Calculated properties

Calculations on one impact of a neutral 25 eV Xe atom on a-SiO₂ with 1.4 free OH/nm² (perpendicular impact, aimed 0.34 Å laterally from an O atom lying 0.6 Å beneath the top and 1.46 Å from a Si atom 1.2 Å beneath the top, 0 K slab) with r2SCAN molecular dynamics (remark: one trajectory, not a mean; a learned potential made the glass) yield a largest depth attained by Xe along the inward normal from the uppermost host atom (negative above it) of 3.38 angstrom, a distance of closest approach between the projectile and any H atom of 3.11 angstrom, a distance of closest approach between the projectile and any O atom of 2.11 angstrom and a distance of closest approach between the projectile and any Si atom of 2.15 angstrom.
With r2SCAN molecular dynamics, we obtain for one impact of a neutral 25 eV Xe atom on Si0.5Ge0.5(100)-(2×1), with one Cl on each dimer atom (incident along the normal, aimed at a point 0.1 Å from the highest Si atom, on a line that passes 0.64 Å from Cl 1.9 Å above the top and 0.10 Å from Si at the top, slab at 0 K) (remark: one trajectory, not a mean) a largest depth attained by Xe along the inward normal from the uppermost host atom (negative above it) of -0.18 angstrom, a distance of closest approach between the projectile and any Cl atom of 2.11 angstrom, a distance of closest approach between the projectile and any Ge atom of 2.65 angstrom, a distance of closest approach between the projectile and any Si atom of 2.42 angstrom, a max. recoil KE of any Si slab atom of 2.13 eV and a max. recoil KE of any Ge slab atom of 1.62 eV.